formula  symmetry  case  theory  remark  cell spin magnetic moment [Bohr magnetons]  maximum local spin moment [Bohr magnetons]
RhPCl2  -  Si incorporated on the P sublattice in a sheet, substitution level 1/9  DFT-PBEsol  -  1  0.175
NaScIn2Cl6  #146  neutral antisite Sc on the In sublattice (site 1 of 2), calculated in a cell of 30 atoms  hybrid DFT (HSE06)  doubtful: the cells may be in different spin or electronic states, so their differences needn't come from the stated change  2  0.722